Computed values

At the revPBE+D3 level, AgInTe2 in I-42d shows a calculated smallest valence-to-conduction band separation at the same k-point of 0.27 eV. Experiment gives it a smallest direct gap of 1.12 eV (300 K, absorption).